Q: What does r²SCAN+SOC give for negative charge carriers (e⁻) in BC8 silicon (remark: The undoped crystal's own electrons and holes change the coefficient by 10 μV/K or more up to 10²⁰ per cm³ at 300 K, up to 10²⁰ at 600 K and up to 10²⁰ at 900 K, and the second set's often at heavier doping and lower temperature too. Those values hang on the overlap, and on giving electrons and holes the same relaxation time. r2SCAN can close a real gap. HSE06 gives these bands no gap)?
A: The Seebeck coefficient at 900 K (doping 1e+18 per cm³) is -19 μV/K, the Seebeck coefficient at 900 K (doping 1e+19 per cm³) is -23 μV/K, the Seebeck coefficient at 900 K (doping 1e+20 per cm³) is -70 μV/K and the Seebeck coefficient at 900 K (doping 1e+21 per cm³) is -143 μV/K.

Q: What does HSE06+SOC give for holes in the valence band of Sr2CaUO6 (P2_1/c, #14)?
A: The Seebeck coefficient at 900 K (doping 1e+18 per cm³) is 810 μV/K, the Seebeck coefficient at 900 K (doping 1e+19 per cm³) is 612 μV/K, the Seebeck coefficient at 900 K (doping 1e+20 per cm³) is 413 μV/K and the Seebeck coefficient at 900 K (doping 1e+21 per cm³) is 216 μV/K.

Q: What does HSE06+SOC give for holes in the valence band of ZnInAlF6 (Imma, #74) (remark: The holes are so heavy that they may hop rather than move in bands, which the calculation assumes)?
A: The Seebeck coefficient at 900 K (doping 1e+18 per cm³) is 824 μV/K, the Seebeck coefficient at 900 K (doping 1e+19 per cm³) is 625 μV/K, the Seebeck coefficient at 900 K (doping 1e+20 per cm³) is 427 μV/K and the Seebeck coefficient at 900 K (doping 1e+21 per cm³) is 224 μV/K.

Q: What does HSE06+SOC give for negative charge carriers (e⁻) in Mg2CdSe3 (Cc, #9)?
A: The Seebeck coefficient at 900 K (doping 1e+18 per cm³) is -426 μV/K, the Seebeck coefficient at 900 K (doping 1e+19 per cm³) is -234 μV/K and the Seebeck coefficient at 900 K (doping 1e+20 per cm³) is -84 μV/K.

Task: estimate the HSE06+SOC result for holes in the valence band of Ba3V4O13 (C2/c, #15) (remark: The holes are so heavy that they may hop rather than move in bands, which the calculation assumes).
Answer: Seebeck coefficient at 900 K (doping 1e+18 per cm³) 791 μV/K, Seebeck coefficient at 900 K (doping 1e+19 per cm³) 593 μV/K, Seebeck coefficient at 900 K (doping 1e+20 per cm³) 394 μV/K and Seebeck coefficient at 900 K (doping 1e+21 per cm³) 191 μV/K

Q: What does HSE06+SOC give for negative charge carriers (e⁻) in Ag2SnTe2Se (Cmc2_1, #36)?
A: The Seebeck coefficient at 900 K (doping 1e+18 per cm³) is -194 μV/K, the Seebeck coefficient at 900 K (doping 1e+19 per cm³) is -184 μV/K and the Seebeck coefficient at 900 K (doping 1e+20 per cm³) is -116 μV/K.

Task: estimate the r²SCAN+SOC result for negative charge carriers (e⁻) in La2AuAs2O (C2/m, #12) (remark: The undoped crystal's own electrons and holes change the coefficient by 10 μV/K or more up to 10¹⁹ per cm³ at 300 K, up to 10²⁰ at 600 K and up to 10²⁰ at 900 K, and the second set's often at heavier doping and lower temperature too. Those values hang on the gap, and on giving electrons and holes the same relaxation time. r2SCAN usually makes a gap too narrow. HSE06 gives these bands a gap of 0.27 eV).
Answer: Seebeck coefficient at 900 K (doping 1e+18 per cm³) -3 μV/K, Seebeck coefficient at 900 K (doping 1e+19 per cm³) -21 μV/K, Seebeck coefficient at 900 K (doping 1e+20 per cm³) -142 μV/K and Seebeck coefficient at 900 K (doping 1e+21 per cm³) -91 μV/K

Task: estimate the r²SCAN+SOC result for holes in the valence band of Al10Si2O19 (Pm, #6) (remark: The holes are so heavy that they may hop rather than move in bands, which the calculation assumes).
Answer: Seebeck coefficient at 900 K (doping 1e+18 per cm³) 805 μV/K, Seebeck coefficient at 900 K (doping 1e+19 per cm³) 607 μV/K, Seebeck coefficient at 900 K (doping 1e+20 per cm³) 408 μV/K and Seebeck coefficient at 900 K (doping 1e+21 per cm³) 200 μV/K

Q: What does r²SCAN+SOC give for holes in the valence band of tetragonal barium tungstate (remark: The holes are so heavy that they may hop rather than move in bands, which the calculation assumes)?
A: The Seebeck coefficient at 900 K (doping 1e+18 per cm³) is 870 μV/K, the Seebeck coefficient at 900 K (doping 1e+19 per cm³) is 672 μV/K, the Seebeck coefficient at 900 K (doping 1e+20 per cm³) is 473 μV/K and the Seebeck coefficient at 900 K (doping 1e+21 per cm³) is 276 μV/K.

Task: estimate the HSE06+SOC result for holes in the valence band of Ag2HgSiTeS3 (Cm, #8).
Answer: Seebeck coefficient at 900 K (doping 1e+18 per cm³) 674 μV/K, Seebeck coefficient at 900 K (doping 1e+19 per cm³) 496 μV/K, Seebeck coefficient at 900 K (doping 1e+20 per cm³) 300 μV/K and Seebeck coefficient at 900 K (doping 1e+21 per cm³) 117 μV/K

Q: What does HSE06+SOC give for holes in La4Zr3O12 (P-1)?
A: The Seebeck coefficient at 900 K (doping 1e+18 per cm³) is 846 μV/K, the Seebeck coefficient at 900 K (doping 1e+19 per cm³) is 647 μV/K, the Seebeck coefficient at 900 K (doping 1e+20 per cm³) is 449 μV/K and the Seebeck coefficient at 900 K (doping 1e+21 per cm³) is 252 μV/K.

Q: What does r²SCAN+SOC give for holes in TmBi2O4I (P4/mmm)?
A: The Seebeck coefficient at 900 K (doping 1e+18 per cm³) is 724 μV/K, the Seebeck coefficient at 900 K (doping 1e+19 per cm³) is 526 μV/K, the Seebeck coefficient at 900 K (doping 1e+20 per cm³) is 329 μV/K and the Seebeck coefficient at 900 K (doping 1e+21 per cm³) is 144 μV/K.

Q: What does HSE06+SOC give for holes in the valence band of double perovskite La2ZnPtO6?
A: The Seebeck coefficient at 900 K (doping 1e+18 per cm³) is 741 μV/K, the Seebeck coefficient at 900 K (doping 1e+19 per cm³) is 543 μV/K, the Seebeck coefficient at 900 K (doping 1e+20 per cm³) is 346 μV/K and the Seebeck coefficient at 900 K (doping 1e+21 per cm³) is 155 μV/K.

Q: What does r²SCAN+SOC give for holes in the valence band of thorium nitride chloride (P4/nmm, #129)?
A: The Seebeck coefficient at 900 K (doping 1e+18 per cm³) is 805 μV/K, the Seebeck coefficient at 900 K (doping 1e+19 per cm³) is 606 μV/K, the Seebeck coefficient at 900 K (doping 1e+20 per cm³) is 408 μV/K and the Seebeck coefficient at 900 K (doping 1e+21 per cm³) is 211 μV/K.

Q: What does r²SCAN+SOC give for negative charge carriers (e⁻) in ThZr2F12 (C2/m, #12)?
A: The Seebeck coefficient at 900 K (doping 1e+18 per cm³) is -740 μV/K, the Seebeck coefficient at 900 K (doping 1e+19 per cm³) is -542 μV/K, the Seebeck coefficient at 900 K (doping 1e+20 per cm³) is -343 μV/K and the Seebeck coefficient at 900 K (doping 1e+21 per cm³) is -146 μV/K.

Task: estimate the r²SCAN+SOC result for negative charge carriers (e⁻) in AgCuCdSnSe4 (I-4, #82) (remark: The undoped crystal's own electrons and holes change the coefficient by 10 μV/K or more up to 10¹⁸ per cm³ at 300 K, up to 10¹⁹ at 600 K and up to 10¹⁹ at 900 K, and the second set's often at heavier doping and lower temperature too. Those values hang on the gap, and on giving electrons and holes the same relaxation time. r2SCAN usually makes a gap too narrow. HSE06 gives these bands a gap of 0.56 eV).
Answer: Seebeck coefficient at 900 K (doping 1e+18 per cm³) -66 μV/K, Seebeck coefficient at 900 K (doping 1e+19 per cm³) -91 μV/K and Seebeck coefficient at 900 K (doping 1e+20 per cm³) -119 μV/K

Q: What does HSE06+SOC give for negative charge carriers (e⁻) in C2H10Ce2F10N2 (C2/c, #15) (remark: The electrons are so heavy that they may hop rather than move in bands, which the calculation assumes)?
A: The Seebeck coefficient at 900 K (doping 1e+18 per cm³) is -907 μV/K, the Seebeck coefficient at 900 K (doping 1e+19 per cm³) is -708 μV/K, the Seebeck coefficient at 900 K (doping 1e+20 per cm³) is -510 μV/K and the Seebeck coefficient at 900 K (doping 1e+21 per cm³) is -311 μV/K.

Task: estimate the HSE06+SOC result for holes in Ca3SiO (Pnma).
Answer: Seebeck coefficient at 900 K (doping 1e+18 per cm³) 296 μV/K, Seebeck coefficient at 900 K (doping 1e+19 per cm³) 372 μV/K, Seebeck coefficient at 900 K (doping 1e+20 per cm³) 194 μV/K and Seebeck coefficient at 900 K (doping 1e+21 per cm³) 68 μV/K

Task: estimate the r²SCAN+SOC result for holes in the valence band of Ca3SeS2 (P-3m1, #164).
Answer: Seebeck coefficient at 900 K (doping 1e+18 per cm³) 658 μV/K, Seebeck coefficient at 900 K (doping 1e+19 per cm³) 461 μV/K, Seebeck coefficient at 900 K (doping 1e+20 per cm³) 272 μV/K and Seebeck coefficient at 900 K (doping 1e+21 per cm³) 119 μV/K

Q: What does r²SCAN+SOC give for holes in Mg2B2O5 (P-1) (remark: The holes are so heavy that they may hop rather than move in bands, which the calculation assumes)?
A: The Seebeck coefficient at 900 K (doping 1e+18 per cm³) is 822 μV/K, the Seebeck coefficient at 900 K (doping 1e+19 per cm³) is 624 μV/K, the Seebeck coefficient at 900 K (doping 1e+20 per cm³) is 425 μV/K and the Seebeck coefficient at 900 K (doping 1e+21 per cm³) is 226 μV/K.

Q: What does r²SCAN+SOC give for electrons in ZnTe (F-43m)?
A: The Seebeck coefficient at 900 K (doping 1e+18 per cm³) is -430 μV/K, the Seebeck coefficient at 900 K (doping 1e+19 per cm³) is -261 μV/K and the Seebeck coefficient at 900 K (doping 1e+20 per cm³) is -187 μV/K.

Q: What does r²SCAN+SOC give for electrons in InAl(BO3)2 (R-3)?
A: The Seebeck coefficient at 900 K (doping 1e+18 per cm³) is -582 μV/K, the Seebeck coefficient at 900 K (doping 1e+19 per cm³) is -384 μV/K, the Seebeck coefficient at 900 K (doping 1e+20 per cm³) is -196 μV/K and the Seebeck coefficient at 900 K (doping 1e+21 per cm³) is -63 μV/K.

Task: estimate the r²SCAN+SOC result for holes in the valence band of SrCa5O6 (C2/m, #12).
Answer: Seebeck coefficient at 900 K (doping 1e+18 per cm³) 826 μV/K, Seebeck coefficient at 900 K (doping 1e+19 per cm³) 628 μV/K, Seebeck coefficient at 900 K (doping 1e+20 per cm³) 430 μV/K and Seebeck coefficient at 900 K (doping 1e+21 per cm³) 239 μV/K

Q: What does HSE06+SOC give for holes in the valence band of ReO3-type tungsten(VI) oxide?
A: The Seebeck coefficient at 900 K (doping 1e+18 per cm³) is 848 μV/K, the Seebeck coefficient at 900 K (doping 1e+19 per cm³) is 658 μV/K, the Seebeck coefficient at 900 K (doping 1e+20 per cm³) is 460 μV/K and the Seebeck coefficient at 900 K (doping 1e+21 per cm³) is 262 μV/K.

Task: estimate the r²SCAN+SOC result for holes in the valence band of K2HgO2 (I4/mmm, #139).
Answer: Seebeck coefficient at 900 K (doping 1e+18 per cm³) 829 μV/K, Seebeck coefficient at 900 K (doping 1e+19 per cm³) 631 μV/K, Seebeck coefficient at 900 K (doping 1e+20 per cm³) 433 μV/K and Seebeck coefficient at 900 K (doping 1e+21 per cm³) 241 μV/K

Task: estimate the HSE06 hybrid DFT result for electrons in Nd2O2Se (P-3m1).
Answer: Seebeck coefficient at 900 K (doping 1e+18 per cm³) -634 μV/K, Seebeck coefficient at 900 K (doping 1e+19 per cm³) -436 μV/K, Seebeck coefficient at 900 K (doping 1e+20 per cm³) -244 μV/K and Seebeck coefficient at 900 K (doping 1e+21 per cm³) -95 μV/K

Q: What does HSE06+SOC give for holes in the valence band of Ca2ZrTiGe2O10 (P-1, #2)?
A: The Seebeck coefficient at 900 K (doping 1e+18 per cm³) is 817 μV/K, the Seebeck coefficient at 900 K (doping 1e+19 per cm³) is 619 μV/K, the Seebeck coefficient at 900 K (doping 1e+20 per cm³) is 421 μV/K and the Seebeck coefficient at 900 K (doping 1e+21 per cm³) is 229 μV/K.

Q: What does HSE06+SOC give for holes in the valence band of wurtzite beryllium sulphide (P6_3mc, #186)?
A: The Seebeck coefficient at 900 K (doping 1e+18 per cm³) is 694 μV/K, the Seebeck coefficient at 900 K (doping 1e+19 per cm³) is 496 μV/K, the Seebeck coefficient at 900 K (doping 1e+20 per cm³) is 302 μV/K and the Seebeck coefficient at 900 K (doping 1e+21 per cm³) is 136 μV/K.

Q: What does HSE06+SOC give for negative charge carriers (e⁻) in Zn2GeSiN4 (P2_1, #4)?
A: The Seebeck coefficient at 900 K (doping 1e+18 per cm³) is -476 μV/K, the Seebeck coefficient at 900 K (doping 1e+19 per cm³) is -281 μV/K and the Seebeck coefficient at 900 K (doping 1e+20 per cm³) is -113 μV/K.

Q: What does HSE06+SOC give for negative charge carriers (e⁻) in Ba(NH3)(BH4)2 (Pnma, #62)?
A: The Seebeck coefficient at 900 K (doping 1e+18 per cm³) is -760 μV/K, the Seebeck coefficient at 900 K (doping 1e+19 per cm³) is -562 μV/K, the Seebeck coefficient at 900 K (doping 1e+20 per cm³) is -363 μV/K and the Seebeck coefficient at 900 K (doping 1e+21 per cm³) is -164 μV/K.

Task: estimate the HSE06+SOC result for holes in the valence band of Sr4PtO6 (R-3c, #167) (remark: The holes are so heavy that they may hop rather than move in bands, which the calculation assumes).
Answer: Seebeck coefficient at 900 K (doping 1e+18 per cm³) 808 μV/K, Seebeck coefficient at 900 K (doping 1e+19 per cm³) 610 μV/K, Seebeck coefficient at 900 K (doping 1e+20 per cm³) 411 μV/K and Seebeck coefficient at 900 K (doping 1e+21 per cm³) 210 μV/K

Q: What does HSE06+SOC give for holes in the valence band of BZO (Imma, #74)?
A: The Seebeck coefficient at 900 K (doping 1e+18 per cm³) is 848 μV/K, the Seebeck coefficient at 900 K (doping 1e+19 per cm³) is 650 μV/K, the Seebeck coefficient at 900 K (doping 1e+20 per cm³) is 451 μV/K and the Seebeck coefficient at 900 K (doping 1e+21 per cm³) is 253 μV/K.